Calculated properties

With HSE, we obtain for Y on Ba's site in tetragonal BaTiO3 (space group P4mm) (remark: the perfect host is probably unstable at 0 K; the host's gap is unsure; this method missed its lab check) a (+/0) CTL above the VBM of 3.33 eV and a (+/0) CTL below the CBM of 0.04 eV.